When B2 AlNi [Pm-3m] (under biaxial strain of -0.8% in the (110) plane) is calculated with EAM (force field) (remark: without LO-TO splitting), the ω_max(Γ) is 338 1/cm.
We ran PBEsol on ZnPbSeTe [P3m1] (remark: without LO-TO splitting) and found that its ω_max(Γ) is 204 1/cm.
When ZnTiO3 [Pna21] (+1.5% biaxial strain in the (001) plane) is calculated with PBE (remark: without LO-TO splitting), the ω_max(Γ) is 752 1/cm.
We ran PBEsol on a sheet of WTe₂ (remark: without LO-TO splitting) and found that its ω_max(Γ) is 247 1/cm.